RuNiLa2O6(001) surface [P2_1/c, #14], La2O2 termination above 2 O, from the bulk band edges / DFT (r2SCAN) / electron affinity: 2.08 eV
strontium nitride fluoride(210) surface [Fd-3m, #227], N (out of Sr2N2F2) termination above Sr, Sr2NF2 (out of Sr2N2F2) and Sr, from the bulk band edges / hybrid DFT (HSE06) / electron affinity: 0.92 eV
beta-gallium oxide(20-1) surface, a half-occupied layer of Ga termination above 2 O, from the bulk band edges / hybrid DFT (HSE06) / electron affinity: 4.29 eV; vs measured: Ga2O3 (C2/m): electron affinity = 4 eV (approximate)
Ir3LaSi7(0001) surface [R-3c, #167], La termination above 3 Si, from the bulk band edges / DFT (r2SCAN) / electron affinity: 2.81 eV
calcium pyroborate(100) surface [P2_12_12_1, #19], CaO2 (out of Ca2BO4) termination above B, a half-occupied layer of O, BO (out of Ca2BO4), Ca2O3 (out of Ca2BO4), B, a half-occupied layer of O, CaBO2 (out of Ca2BO4) and Ca2BO4, from the bulk band edges / hybrid DFT (HSE06) / electron affinity: 0.09 eV
La11Mn3C18 [R-3], (01-12) surface, ending in LaC (out of La2C3) over LaC, C, LaC2 (out of La2C3) and C, from the bulk band edges / hybrid DFT (HSE06) / electron affinity: 2.00 eV
Sr2AgAs2O8(001) surface [C2/m, #12], O termination above O and Sr, from the bulk band edges / DFT (r2SCAN) / electron affinity: 5.30 eV
PbFCl-type lanthanum fluorosulfide(001) surface, S termination above La, from the bulk band edges / hybrid DFT (HSE06) / electron affinity: 4.58 eV
C10H12CdN4O4 [P-1], (101) surface, ending in OH (out of C2O2N2H4) over C (out of CH), C and H, from the bulk band edges / hybrid DFT (HSE06) / electron affinity: 1.95 eV
Cu3Sr2O4Br2(112) surface [I4/mmm, #139], Sr termination above CuO2Br2, from the bulk band edges / DFT (r2SCAN) / electron affinity: 3.66 eV
Fe7Ca2O11(11-1) surface [C2/m, #12], FeO termination above Fe3O3, from the bulk band edges / DFT (r2SCAN) / electron affinity: 4.04 eV
Zr2MoO6 [P-1], (201) surface, ending in Zr2MoO6 over Zr2MoO6, from the bulk band edges / r2SCAN+U / electron affinity: 2.67 eV
bismuth disulfide(001) surface [C2/m, #12], S termination above Bi, from the bulk band edges / hybrid DFT (HSE06) / electron affinity: 3.62 eV
Rb3CrO6H6(11-20) surface [R-3c, #167], 2 Rb termination above 2 O, from the bulk band edges / r2SCAN+U / electron affinity: 0.41 eV
pseudobrookite ferric titanate(110) surface, 2 O termination above O, from the bulk band edges / hybrid DFT (HSE06) / electron affinity: 3.59 eV
Ba2As2S5 [Pca21], (100) surface, ending in S (out of AsS) over As (out of AsS) and S, from the bulk band edges / r2SCAN+rVV10 / electron affinity: 4.03 eV